P4mm PbZr0.5Ti0.5O3(001) ferroelectric capacitor with SrO-terminated SrRuO3(001) top and bottom electrodes in short circuit, 17 cation planes thick, ending in (Zr,Ti)O2, ordered alloy, cubic perovskite SrRuO3 strained to fit the film, abrupt single-domain model
functional: TASK on r2SCAN+rVV10 geometries
remark: the same calculation in r2SCAN+rVV10 missed its lab check; sensitive to spin; a band edge is near the Fermi level in r2SCAN+rVV10, so carriers may spill into the film; includes any change in the interface's bonding
change in electron Schottky barrier height on polarization reversal (P away from minus toward the electrode): 2.32 eV

short-circuited Ru(0001)/Hf0.5Zr0.5O2(111)/Ru(0001) capacitor with a polar Pca2_1 film, 8 cation planes thick, ordered alloy, hcp Ru strained to fit the film, abrupt single-domain model, polarization counted from cubic fluorite
functional: RPBE on r2SCAN+rVV10 geometries
remark: the same calculation in r2SCAN+rVV10 missed its lab check; includes any change in the interface's bonding
change in electron Schottky barrier height on polarization reversal (P away from minus toward the electrode): -0.20 eV